First-principles data

Within r2SCAN, Br migration by the interstitial mechanism in diamond-cubic Ge (Fd-3m) (path: the lowest for long-range travel, charge +1) (remark: this method missed its lab check) is found to have a lowest principal value of the elastic dipole difference, saddle point minus orientation-averaged ground state (positive = expansive) of -3.2 eV, a ΔP2 (ΔP1 ≤ ΔP2 ≤ ΔP3), principal values of the saddle-point elastic dipole minus the orientation-averaged ground-state dipole, positive = expansive of 0.4 eV and a ΔP_max, largest principal elastic dipole of the transition state after subtracting the orientation-averaged ground-state dipole (positive for dilatation of the crystal) of 9.2 eV. Cd3In (Pm-3m, cubic) (Fuchs–Sondheimer p = 0, no grain-boundary scattering, averaged over orientations) was studied in PBEsol + a Boltzmann size-effect model (remark: not checked against measurements; its bulk resistivity comes from a calculation that missed its lab check; the lattice has imaginary phonons at 295 K in one or more functionals), where its line resistivity at 295 K (5 nm CD, aspect ratio 1) equals 23.9 micro-ohm cm, its line resistivity at 295 K (10 nm CD, aspect ratio 1) equals 15.8 micro-ohm cm, its line resistivity at 295 K (20 nm CD, aspect ratio 1) equals 11.6 micro-ohm cm and its line resistivity at 295 K (50 nm CD, aspect ratio 1) equals 9.26 micro-ohm cm. the reaction Ru(EtCp)2(g) + SiHCl3(g) → RuSi(s) + 2 cyclo[C(CHCH3)CHCHCHCH](g) + 3 HCl(g) was studied in r2SCAN+rVV10//rev-vdW-DF2 (remark: this method missed its lab check, putting depositions too far uphill), where its E_elec(products) − E_elec(reactants) equals 3.87 eV, its ΔrG at 200 °C, pi = 1 bar for every gas equals 1.26 eV, its ΔrG at 300 °C, pi = 1 bar for every gas equals 0.79 eV and its ΔrG at 400 °C, pi = 1 bar for every gas equals 0.31 eV. A bismuth atom occupying a silicon lattice site in α-Si3N4 (at the 6c position, 4 × N at ⟨d⟩ = 1.74 Å) was studied in DD-RSH-CAM, where its closest bismuth–nitrogen distance, charge state +1 equals 1.99 angstrom, its Bi displacement from the ideal lattice site, charge state +1 equals 0.11 angstrom, its closest bismuth–nitrogen distance, charge state -1 equals 2.16 angstrom, its Bi displacement from the ideal lattice site, charge state -1 equals 1.79 angstrom, its closest bismuth–nitrogen distance, charge state -3 equals 2.21 angstrom and its Bi displacement from the ideal lattice site, charge state -3 equals 1.90 angstrom. Within HSE06 ΔSCF on r2SCAN geometries, a Zn atom (with a share of the trapped electrons; neighbours O at 2.01, 2.01 and 2.01 Å; nearest metal In at 2.57 Å; 4.3 Å from the defect) at interstitial H (charge -1; as a hydroxyl; nearest metals Ga at 2.4 Å, In at 2.4 Å, Zn at 2.4 Å, In at 2.7 Å and Ga at 3.4 Å) in InGaZnO4 quenched into the amorphous state at 3 K ps⁻¹ (remark: not checked against measurements; a learned potential made the glass; metals trap two of the electrons, and in HSE06 such forms are almost never as stable as charge +1; includes a lasting rearrangement of the glass; without the cell's charged background, about 0.2 eV higher per unit of positive charge) is found to have a XPS chemical shift ΔEb of the Zn 2p level relative to its mean in the defect-free film of -0.01 eV. Within ωB97M-V//PBE0-D3(BJ), the gas-phase reaction Al(CH3CH(CH2)CH3)2I → Al(CH3CH(CH2)CH3)(CH3)I + CH3CHCH2 (remark: not checked against measurements) is found to have a heat of reaction, ΔH, at 298 K of 81.8 kJ mol⁻¹. Within LDA, polar orthorhombic (Pca21) ZrO2 with Ge on 3.12% of the cation sites (no applied stress, random alloy modelled by one Zr31GeO64 SQS, single-domain, axis convention: 1 the longest axis, 3 parallel to P on the fluorite-referenced branch) (remark: not checked against measurements) is found to have a 33 component of the piezoelectric strain tensor d of -3.3 pm/V, a 31 component of the piezoelectric strain tensor d of -1.5 pm/V, a 32 component of the piezoelectric strain tensor d of -3.0 pm/V, a 15 component of the piezoelectric strain tensor d of -2.5 pm/V, a 24 component of the piezoelectric strain tensor d of 10.4 pm/V and an effective piezoelectric coefficient d33,f of a clamped film along c of -4.87 pm/V. Within r2SCAN ΔSCF on r2SCAN+rVV10 geometries, a surface Zr atom (bonded to 6 O, and to S of the adsorbate; 1.2 Å below the adsorbate-free surface's top heavy atom) beside reacted MeSH (split into CH3S (on Zr) and H (on O)) on hydroxylated monoclinic ZrO2(-111) surface (4.5 bridging OH/nm²) (θ = 0.75 nm⁻²) (remark: its lab check passed, but had no case like this; its calibration, in a metal, may not carry over; other products may be lower; less sure for a transition metal in a compound) is found to have a Zr 3d5/2 core-level binding energy (CLBE, from the surface's pre-adsorption vacuum level, aligned to one measured peak) of 186.04 eV. An aluminum-site vacancy adjacent to an oxygen-site vacancy in theta-Al2O3 (charge +1, spin 1, on the Al site with 4 O at a mean 1.77 Å and the O site with 3 Al at a mean 1.83 Å, about C1 symmetry, nucleus: Al with 6 O at 1.85 to 1.99 Å, 1.89 Å from the atom with the most spin, mean of 2 alike) was studied in PBEsol on HSE06 geometries, where its quadrupole coupling constant CQ(²⁷Al) equals 3.25 MHz and its Voronoi spin population of the atom equals -0.005 electrons. the surface reaction CH3C(C)C(C)CH(ads) + O(ads) → CH2C(C)C(C)CH(ads) + OH(ads) on Ru(10-11) was studied in rev-vdW-DF2 (remark: not checked against measurements), where its reaction energy with each species adsorbed separately equals 0.34 eV. Within r2SCAN+rVV10//rev-vdW-DF2, Al(N(CH3)2)2 adspecies on the (110) surface of Al/Ni-terminated NiAl (remark: the same calculation in rev-vdW-DF2 missed its lab check) is found to have a ΔEf [Al(s), CH4(g), NH3(g), H2(g) reference] of 1.61 eV. an isolated pair of neutral Si and K atoms (lowest electronic state found, head-on collision, by centre-of-mass energy) was studied in scalar-relativistic LDA (remark: not checked against measurements), where its internuclear separation at closest approach for E = 1 eV equals 2.034 angstrom, its internuclear separation at closest approach for E = 3 eV equals 1.813 angstrom, its internuclear separation at closest approach for E = 10 eV equals 1.504 angstrom, its internuclear separation at closest approach for E = 30 eV equals 1.232 angstrom, its internuclear separation at closest approach for E = 100 eV equals 0.945 angstrom and its internuclear separation at closest approach for E = 300 eV equals 0.657 angstrom. The vacancy left by removing a top Cu atom (originally bonded to 1 O) and putting 1 H in its place on (111)-oriented Cu2O with a clean surface (1.24 nm² slab cell) was studied in RPBE//r2SCAN+rVV10 (remark: not checked against measurements; its electronic state is in doubt), where its change in energy once the other metal atoms can change sites equals -0.61 eV. the Zr + Ta system (two neutral atoms in free space) (lowest state found, repulsive part of V(R), classical collision of moving Ta with stationary Zr, lab-frame projectile energy) was studied in scalar-relativistic r2SCAN (remark: not checked against measurements), where its nuclear stopping cross section at 298 eV equals 637 eV Å², its nuclear stopping cross section at 895 eV equals 1270 eV Å², its nuclear stopping cross section at 2984 eV equals 2470 eV Å² and its nuclear stopping cross section at 8951 eV equals 4130 eV Å². A germanium atom occupying a gallium lattice site adjacent to a gallium-site vacancy in monoclinic Ga2O3 (charge 0, spin 1, on the Ga site with 4 O at a mean 1.84 Å and the Ga site with 4 O at a mean 1.84 Å, about C2h symmetry, nucleus: Ga with 6 O at 1.92 to 2.11 Å, 3.47 Å from the atom with the most spin, mean of 2 alike) was studied in PBEsol on HSE06 geometries (remark: the isotropic part lacks core polarization), where its ⁶⁹Ga isotropic hyperfine coupling equals -2.74 MHz and its ⁶⁹Ga anisotropic hyperfine parameter b (A∥ = a + 2b) equals 0.18 MHz. An O atom (bonded to 1 In and 2 Ga; 3.05 Å from the defect) at an O vacancy (charge 0; the missing O was bonded to 2 In and 2 Zn; nearest metals In at 1.7 Å, In at 2.2 Å, Zn at 2.2 Å, Zn at 2.6 Å and In at 3.4 Å) in amorphous In-Ga-Zn oxide (In:Ga:Zn = 4:2:3) was studied in r2SCAN (remark: not checked against measurements; a learned potential made the glass; with the core hole its sign may differ), where its initial-state O 1s binding energy relative to the average for oxygen in the defect-free film equals 0.07 eV and its ΔEB(O 1s, initial state) with respect to the same site in the defect-free cell equals -0.30 eV. An interstitial fluorine atom adjacent to an interstitial hydrogen atom in hexagonal GaN (charge 0, Cs symmetry, local vibrational mode: the 2nd highest of 8, a bend or wag of H across its bond to N) was studied in r2SCAN, where its harmonic frequency equals 1030 cm⁻¹ and its ν̃_harm (¹⁴N → ¹⁵N at an N 1.01 Å from the defect H) equals 1029 cm⁻¹. Within RPBE + defect scattering theory, an aluminum-site vacancy in Al2Ti (Cmmm, orthorhombic) (the 2b Al site, with the a axis shorter than b) (remark: not checked against measurements) is found to have a Tr(Δρ0)/(3c) (c → 0) of 21.1 μΩ cm per at.%. Within optB88-vdW//rev-vdW-DF2, the reaction Pt(cod)* → Pt(cyclo[CH2CH2CHCHCH2CHCHCH])* + H* on Si-terminated PtSi(011) (axes b < a < c) (cod: 1,5-cyclooctadiene) (remark: this method puts whole depositions too far uphill) is found to have a reaction energy with each species adsorbed separately of -0.61 eV. single Mn atom on freestanding 1T-PtS2 monolayer with two S vacancies at nearest sites on opposite faces (transition state for permeation through the layer) was studied in r2SCAN+rVV10, where its deformation energy of the sheet equals 3.76 eV. Within r2SCAN + Kubo-Greenwood on PBEsol geometries, site-exchange disorder in Al3V (I4/mmm, tetragonal) (Al3Ti-type structure, Bragg-Williams order parameter 0.75, 1 for perfect order and 0 for a random alloy, static atoms, direction-averaged) (remark: not checked against measurements; unreliable and perhaps mostly an artifact, as the method gives even the perfect crystal a sizable resistivity; the host has few or slow carriers, so it may be off severalfold; run without spin, though such a defect may be magnetic) is found to have a residual resistivity ρ0 of 263 micro-ohm cm. ZrO2 (polar orthorhombic Pca2₁) doped with In on 6.25% of the cation sublattice and charge-balanced by vacancies on 1.56% of O sites ((001) film, 0% biaxial strain, one Zr30In2O63 SQS) was studied in LDA (remark: not checked against measurements), where its theoretical band gap Eg (counting any defect levels) equals 3.4 eV. the reaction AlCpI2* → AlCpI* + I* on Al/Sc-terminated Al3Sc(111) was studied in optB88-vdW//rev-vdW-DF2 (remark: this method puts whole depositions too far uphill), where its reaction energy with each species adsorbed separately equals -0.03 eV. Within B2GP-PLYP-D3(BJ)//ωB97X-D3(BJ), the gas-phase dissociative electron attachment e⁻ + Ir(thd)(CO) → Ir(CO) + thd⁻ (thd: 2,2,6,6-tetramethyl-3,5-heptanedionato) (remark: not checked against measurements) is found to have a 0 K thermochemical limit for the reaction of 0.96 eV.